Simulation summary

crystal & case & theory & remark & result \\
\hline
CC(O)CHCO(ads) → OCCHCO(ads) + C(ads) on Ru(10$\bar{1}$1) & - & harmonic transition-state theory on RPBE//rev-vdW-DF2 & - & log10 of the forward rate coefficient in s⁻¹ at 200 °C 9.2; log10 of the forward rate coefficient in s⁻¹ at 300 °C 10.1; log10 of the forward rate coefficient in s⁻¹ at 400 °C 10.7; common logarithm of the rate constant of the back reaction in s⁻¹ per site, at 300 °C and unit coverages 1.8 \\
reaction MoO(acac)2(OH)* + H* → MoO(acac)2* + H2O* on Mo(110) & acac: acetylacetonate & harmonic transition-state theory on rev-vdW-DF2 & this method missed its lab check on barriers; only an estimate, as no saddle converged & log10 of the forward rate constant in s⁻¹ at 200 °C, per site at unit coverages -0.4; log10 of the forward rate constant in s⁻¹ at 300 °C, per site at unit coverages 2.1; log10 of the forward rate constant in s⁻¹ at 400 °C, per site at unit coverages 3.9; common logarithm of the rate constant of the back reaction in s⁻¹ per site, at 300 °C and unit coverages 8.7 \\